Q: What does DFT (PBEsol) give for Al3Ru6Ta2Ti [P-3m1]?
A: The bulk modulus B is 248 GPa.

Task: estimate the MACE-MPA-0 (machine-learned potential) result for Sc5As4S [Immm].
Answer: bulk modulus B 85 GPa

Task: estimate the DFT (PBEsol) result for GaLiSe4Zn2 [I-42m].
Answer: bulk modulus B 52 GPa

Task: estimate the PET-MAD-S 1.6 (machine-learned potential) result for Hf4Ir4Mo3WZr4 [P-43m].
Answer: bulk modulus B 158 GPa

Task: estimate the PET-OMAD-S (machine-learned potential) result for Au2S3Se3Sr2Y2 [Pm].
Answer: bulk modulus B 50 GPa

Task: estimate the DFT (PBEsol) result for AlO3Sr [Pm-3m].
Answer: bulk modulus B 162 GPa

Q: What does r2SCAN meta-GGA give for C3MoSiTa [Cm]?
A: The bulk modulus B is 223 GPa.

Task: estimate the MEAM (force field) result for NiPd [P3m1].
Answer: bulk modulus B 187 GPa

Q: What does PET-OMat-S (machine-learned potential) give for Ni2PtSi4 [R-3m]?
A: The bulk modulus B is 160 GPa.

Q: What does DFT (PBEsol) give for AuBa8N2 [C2/m]?
A: The bulk modulus B is 8 GPa.

Task: estimate the PET-MAD-S 1.6 (machine-learned potential) result for In2ZnN [Cmcm].
Answer: bulk modulus B 81 GPa

Task: estimate the PET-OMat-S (machine-learned potential) result for C3Ca4Fe4NP4 [I4mm].
Answer: bulk modulus B 111 GPa

Q: What does HSE06 hybrid DFT give for CaMgAl4 [F-43m]?
A: The bulk modulus B is 60 GPa.

Task: estimate the DFT (PBEsol) result for La2Rh3Ge [P63/mmc].
Answer: bulk modulus B 139 GPa

Task: estimate the r2SCAN meta-GGA result for Cr3PtAu4 [Cmmm] (remark: not the ground state).
Answer: bulk modulus B 137 GPa

Q: What does DFT (PBEsol) give for La2RhSn4 [Amm2]?
A: The bulk modulus B is 73 GPa.